Computed values

silicon carbide in P6_3mc, No. 186, Tl_Si at the (4,1) SF on (0001), 4H polytype, Zhdanov notation read towards the Si face, charge state -1 / PBEsol on rescaled r²SCAN geometries (VASP) (remark: not checked against measurements; uncertain by about 0.005 eV from the potential step across the fault) / segregation energy (on the site nearest the fault plane, negative if bound, from the bulk's hexagonal site, from the side of the polar fault on which the guest's energy is lower) 0.012 eV / segregation energy (on the lowest site near the fault, negative if bound, from the bulk's hexagonal site, from the side of the polar fault on which the guest's energy is lower) -0.070 eV
ruthenium in P6_3/mmc, No. 194, interstitial B atom at a coherent twin interface on the (10-12) plane / RPBE on r²SCAN geometries (remark: not checked against measurements; may be too low, as whole planes slid) / segregation energy (on the lowest site in the fault, negative if bound) -0.887 eV
Ir in Fm-3m, Ag on Ir's site at the coherent twin boundary on (111) / RPBE on r²SCAN geometries (remark: not checked against measurements) / segregation energy (on the site nearest the fault plane, negative if bound) -0.152 eV
CoSi(100) slab with one Ge atom substituted at the Co site 0.1 Å below its Co/Si-terminated surface / BEEF-vdW on rescaled rev-vdW-DF2 geometries (remark: the same calculation in rev-vdW-DF2 missed its lab check on pure metals) / segregation energy (from the like site 4.3 Å deep, negative if this site is favored) -3.13 eV
gallium nitride in P6_3mc, No. 186, substitutional Ge on the Ga site at the (0001) extrinsic stacking fault, net charge +1 e / HSE06 on r²SCAN geometries (remark: not checked against measurements) / segregation energy (on the site nearest the fault plane, negative if bound, from the side of the polar fault on which the guest's energy is lower) 0.095 eV / segregation energy (on the lowest site near the fault, negative if bound, from the side of the polar fault on which the guest's energy is lower) 0.006 eV
copper in Fm-3m, No. 225, Se substituting for Cu at an intrinsic stacking fault (ISF) on (111) / r²SCAN (remark: not checked against measurements) / segregation energy (on the site nearest the fault plane, negative if bound) -0.149 eV